Pb3CdSe4 (R-3m, No. 166), Al-for-Pb substitution (site 1 of 2), 1/12 substitution / r²SCAN (remark: doubtful: it includes the strain energy of another functional's geometry) / substitution energy 0.8 eV
HfTiO4 (Pmn21), Sc substituting for Ti, 1 in 4 / PET-OMat-S (machine-learned potential) / substitution energy 1.4 eV